First-principles data

Task: estimate the time-dependent r2SCAN result for Mn3Al2Ge in Cmmm, no. 65.
Answer: main peak of electron energy loss by TDDFT 18.3 eV

Q: What does r2SCAN meta-GGA give for Sr2AuIn3 in Cm, no. 8?
A: The density is 7.05 g/cm³, the energy above competing phases is 20 meV/atom, the cohesive energy is 3.03 eV/atom and the states at Fermi level is 0.48 per eV per atom.